Calculated properties

CsCl-type CoSi [Pm-3m], +1% uniaxial strain along [001] / PBEsol+SOC / magnetic moment per atom: 0.23 Bohr magnetons per atom
VReS3Te [P3m1], on the lattice of MoReS3Te / HSE06+D3(BJ) / magnetic moment per atom: 0.05 Bohr magnetons per atom
NiMoO₃ [R3̄, rhombohedral] / PBEsol+SOC / magnetic moment per atom: 0.21 Bohr magnetons per atom
TaRuFeZn [F4̄3m, cubic] / hybrid DFT (HSE06) / magnetic moment per atom: 0.49 Bohr magnetons per atom
Fr₂MnCdBrCl₅ [Cm, monoclinic] / DD-RSH-CAM / magnetic moment per atom: 0.50 Bohr magnetons per atom
YCo2SiP [I4mm] / HISS / magnetic moment per atom: 0.30 Bohr magnetons per atom
L12 Mn₃Ge [Pm3̄m, cubic], +2% biaxial strain in (001), no Poisson relaxation / optB86b-vdW / magnetic moment per atom: 1.32 Bohr magnetons per atom; vs expt.: unstrained Mn3Ge (D0_22, I4/mmm): saturation moment per atom = 0.23 μB (298 K, composition Mn3.4Ge)
NbMo2In9 [Fmmm] / r2SCAN+D3(BJ)-ATM / magnetic moment per atom: 0.15 Bohr magnetons per atom
VPt₂Al [Fm3̄m, cubic] / hybrid DFT (HSE06) / magnetic moment per atom: 0.59 Bohr magnetons per atom
Fr2MoAgCl6 [Fm-3m], on the lattice of Fr2MoAgBr6 / DFT (r2SCAN) / magnetic moment per atom: 0.30 Bohr magnetons per atom
NdCoSi3 [I4mm] / PBEsol+SOC / magnetic moment per atom: 0.64 Bohr magnetons per atom
CrGaNbVO₈ [Cm, monoclinic] / hybrid DFT (HSE06) / magnetic moment per atom: 0.25 Bohr magnetons per atom